crystal  case  method  remark  uptake-rate ratio of hydrogen-passivated silicon to SiOCH at 150 °C (log10 scale)  uptake-rate ratio of hydrogen-passivated silicon to SiOCH at 250 °C (log10 scale)  uptake-rate ratio of hydrogen-passivated silicon to SiOCH at 350 °C (log10 scale)
Si(100)-(2×1), with one H on each dimer atom versus methylated amorphous SiO2 (a model of SiOCH), with 2.8 Si-CH3 and 1.4 OH per nm²  initial uptake of SiH3(NSi2H6) with no inhibitor, gas-phase precursor at a pressure of 10 Pa  transition-state theory on rev-vdW-DF2//r2SCAN+rVV10 (no better than guessing on published processes)  this method missed its lab check on sticking probabilities; first steps on ideal surfaces, not a film's selectivity; one patch of a glass that a learned potential made; the slab may have a lower form; this approach missed its lab check on selectivity  -9.5  -7.6  -6.4